Computed values

r²SCAN+rVV10 predicts that the sodium copper palladium oxide NaCuPdO₂ in Imma has a magnetic moment per atom of 0.00 μB/atom. r2SCAN predicts that Gd₇Lu₂O₃N₇ in R3m (remark: the magnetic order is undecided) has a magnetic moment per atom of 2.58 μB/atom.